Computed values

Q: What does r2SCAN give for CuInSn in R-3m?
A: The D$_{calc}$ is 7.696 g/cc, the mean distance to the closest neighbouring atom is 2.731 Å, the cell length a is 4.493 Å, the unit-cell edge length c is 22.00 Å and the shortest Sn–X distance (X any atom) is 2.723 Å.

Q: What does PBEsol give for NdOF in P4/nmm?
A: The D$_{calc}$ is 7.794 g/cc, the mean distance to the closest neighbouring atom is 2.325 Å, the cell length a is 3.507 Å, the unit-cell edge length c is 6.209 Å and the mean Nd-site bond distance (CN = 9) is 2.463 Å.
In experiments on NdOF (phase not stated), the density is 6.69 g/cm³.

Task: estimate the r2SCAN result for FeMn$_{4}$Pd$_{3}$ in P4/mmm.
Answer: D$_{calc}$ 8.463 g/cc, mean distance to the closest neighbouring atom 2.655 Å, cell length a 3.013 Å, unit-cell edge length c 12.86 Å and mean Fe-site bond distance (CN = 8) 2.622 Å

Task: estimate the r2SCAN result for AlCu$_{3}$Zn$_{2}$ in Cmmm.
Answer: D$_{calc}$ 7.672 g/cc, mean distance to the closest neighbouring atom 2.534 Å, cell length a 4.148 Å, cell length b 12.44 Å and mean first-shell distance ⟨R⟩ for the Cu site 2.615 Å